compound	system	theory	remark	ΔG(separated reactants → product complex) at 25 °C [kJ mol⁻¹]
aqueous cleavage of the Si-F bond of Si(OSiH3)3-F (a cluster model of fluorinated SiO2) by water (helped by F⁻)	3 further explicit waters, etchant at 1 mol/L, associative path	LC-ωPBE-D3(BJ)/SMD//B3LYP-D4	this method missed its lab check	23.0
aqueous SiH2(SiH3)-SiH3 + H2O reaction assisted by NH3 (Si–Si cleavage in a cluster model of silicon)	3 further explicit waters, etchant at 1 mol/L, associative path	r2SCAN-D4/SMD//B3LYP-D4	this method missed its lab check	-40.4
oxidation of the Ge–Si bond in the SiGe cluster model Ge(SiH3)(OH)2-SiH3 by H2O2 in aqueous solution	3 further explicit waters, etchant at 1 mol/L, multistep oxidation	ωB97M-V/C-PCM//B3LYP-D4	this method missed its lab check	-443.8
NH3-assisted hydrolysis of the Si–N bond in the silicon nitride cluster model SiF3-N(SiH3)2 in aqueous solution	3 further explicit waters, etchant at 1 mol/L, associative path	ωB97M-V/SMD//B3LYP-D4	this method missed its lab check	-64.0
the aqueous cleavage of the Si-Si bond of SiH2(OH)-SiH2F (a cluster model of silicon) by OH⁻	3 further explicit waters, etchant at 1 mol/L, associative path	LC-ωPBE-D3(BJ)/SMD//B3LYP-D4	this method missed its lab check	-89.4
the aqueous cleavage of the Si-O bond of Si(OH)3-OSi(OH)3 (a cluster model of SiO2) by acid hydrolysis with H3O⁺	4 further explicit waters, etchant at 1 mol/L, associative path	ωB97M-V/SMD//B3LYP-D4	this method missed its lab check; probably too high, as the hydronium must stay beside the bond	35.6
aqueous-phase reaction of OH⁻ and N(CH3)4⁺ with the silicon cluster model Si(SiH3)2(OH)-SiH3 that breaks the Si–Si bond	3 further explicit waters, etchant at 1 mol/L, its parts already together, associative path	LC-ωPBE-D3(BJ)/SMD//B3LYP-D4	this method missed its lab check	-85.4
[Al(OH)3-OSi(OH)3]⁻ + HF2⁻ reaction (Al–O bond cleavage, aqueous, cluster model of Al silicate)	3 further explicit waters, etchant at 1 mol/L, a path on which the metal first binds the new group	LC-ωPBE-D3(BJ)/SMD//B3LYP-D4	this method missed its lab check; continuum solvation is poor at so high a charge; includes the metal's uptake of water; the metal may hold too few waters; forms with a further bridge, which can be much lower, were left out	4.6